DFT results

compound, space group, case, functional, remark, result
HfCrFeAl, "F-43m, #216", "osmium dopant on an iron site, substituted fraction x = 1/8", PBEsol, -, total magnetization of the cell 24 μB; highest spin moment of any atom 2.586 μB
Pt2B, -, "(010) film, about 8 Å thick", r2SCAN, doubtful, electronic density of states near the Fermi level (within about 0.2 eV) 0.269 states/eV per atom
MgAuSb, "I-4m2, #119", "tellurium dopant on an antimony site, doped at 1 in 8, biaxially strained by -2% in the (001) plane", PBEsol, -, lattice constant a 4.470 Å; length of lattice vector c 6.692 Å; mean distance between the dopant and its 4 nearest neighbours 2.873 Å; relative change in volume per atom 1.087 %
Ba2ZnSi3, "Fmmm, #69", "neutral silicon vacancy (site 1 of 2), 24 atoms/cell", r2SCAN, -, electronic density of states near the Fermi level (within about 0.4 eV) 0.492 states/eV per atom